[LDA] MoB4 in Immm, #71 (remark: doubtful: it includes the strain energy of another functional's geometry): E_f = -0.20 eV/atom